Computed values

At the r²SCAN level, C<sub>Al</sub> in zincblende AlAs (space group F-43m) (neutral, 1 unpaired electron) shows a C off-site displacement Δr of 0.01 Å.

At the r²SCAN level, C<sub>Ga</sub> in 3C-GaP (charge +1) shows a C off-site displacement Δr of 0.00 Å.

At the r²SCAN level, C<sub>B</sub> in cubic BN (space group F-43m) (neutral, 1 unpaired electron) shows a C off-site displacement Δr of 0.31 Å.

At the r²SCAN level, C<sub>In</sub> in zincblende InP (space group F-43m) (neutral, 1 unpaired electron, C relaxed off the site) shows a C off-site displacement Δr of 0.74 Å.